Computed values

- SnPt11Al4 (Pm), dopants close together: DFT-LDA (remark: doubtful: it includes the strain energy of another functional's geometry) pair interaction energy (negative = attractive) 0.775 eV
- Mg25Sn2Te27 (R3m), well-separated dopants: r2SCAN meta-GGA pair interaction energy (negative = attractive) -0.058 eV
- Li2Ni13Au5 (I-4), well-separated dopants: PET-OMat-S (machine-learned potential) pair interaction energy (negative = attractive) 0.096 eV
- FeCo11Ni3Cu3 (P31m), intermediate pair: HISS (remark: doubtful: it includes the strain energy of another functional's geometry) pair interaction energy (negative = attractive) 0.332 eV
- In6ReSe7 (P1), well-separated dopants: HSE06 hybrid DFT (remark: doubtful: it includes the strain energy of another functional's geometry) pair interaction energy (negative = attractive) -0.072 eV
- Ag2In9Pb (P1), intermediate pair: r2SCAN meta-GGA (remark: doubtful: the k-mesh, or the interpolation on it, may be too coarse) pair interaction energy (negative = attractive) -0.110 eV
- WSi7GeC7 (Cm), dopants close together: r2SCAN meta-GGA (remark: doubtful: the cells may differ in a second way, such as a distortion that only some of them made, so their differences needn't come from the stated change) pair interaction energy (negative = attractive) -1.288 eV
- FeIr3Ag2Rh10 (Pmm2), far pair: PET-OMat-S (machine-learned potential) pair interaction energy (negative = attractive) 0.282 eV
- Ni8PtSi3 (P1), close pair: r2SCAN+SOC (remark: doubtful: it includes the strain energy of another functional's geometry) pair interaction energy (negative = attractive) -0.145 eV
- Mo10B5C (F222), well-separated dopants: GGA-PBEsol (remark: doubtful: the cell, or its vacuum, may be too small for this result) pair interaction energy (negative = attractive) -0.029 eV
- Ti2TaNbAl10Hg2 (Pmm2), well-separated dopants: mBEEF (remark: doubtful: it includes the strain energy of another functional's geometry) pair interaction energy (negative = attractive) -0.836 eV
- SrNi10Au2B6 (P1), dopants close together: HSE06 hybrid DFT (remark: doubtful: it includes the strain energy of another functional's geometry) pair interaction energy (negative = attractive) -0.208 eV